Ni-Ga-Al compound Ni6GaAl2 [P-3m1] by r2SCAN -> interband contribution to ε2 at 0.5 eV 68, interband contribution to ε2 at 0.75 eV 36, interband contribution to ε2 at 1 eV 31, interband contribution to ε2 at 1.25 eV 22, interband contribution to ε2 at 1.5 eV 20, interband contribution to ε2 at 2 eV 14
La-Rh-Cu compound La2Rh3Cu7 [P2/m] by r2SCAN -> interband contribution to ε2 at 3 eV 13, interband contribution to ε2 at 5 eV 6.3
Ba2Sr4Bi3O2 (barium strontium bismuth oxide) [I4/mmm] by r²SCAN+rVV10 -> interband contribution to ε2 at 3 eV 6.0, interband contribution to ε2 at 5 eV 7.6
LaPd9Zn3 [C2/m] by r2SCAN -> interband contribution to ε2 at 3 eV 14, interband contribution to ε2 at 5 eV 5.7
LaCo3Ge2 (lanthanum cobalt germanide) [P6_3/mmc] by r2SCAN -> interband contribution to ε2 at 0.5 eV 58, interband contribution to ε2 at 0.75 eV 45, interband contribution to ε2 at 1 eV 43, interband contribution to ε2 at 1.25 eV 31, interband contribution to ε2 at 1.5 eV 24, interband contribution to ε2 at 2 eV 15
PdCu4Ge [C2/m] by r2SCAN -> interband contribution to ε2 at 0.5 eV 84, interband contribution to ε2 at 0.75 eV 54, interband contribution to ε2 at 1 eV 39, interband contribution to ε2 at 1.25 eV 22, interband contribution to ε2 at 1.5 eV 16, interband contribution to ε2 at 2 eV 12
Sr4N2Br [R-3m] by r²SCAN+rVV10 -> interband contribution to ε2 at 3 eV 4.0, interband contribution to ε2 at 5 eV 2.5
La7In3 [Immm] by r2SCAN -> interband contribution to ε2 at 0.5 eV 69, interband contribution to ε2 at 0.75 eV 54, interband contribution to ε2 at 1 eV 41, interband contribution to ε2 at 1.25 eV 35, interband contribution to ε2 at 1.5 eV 30, interband contribution to ε2 at 2 eV 25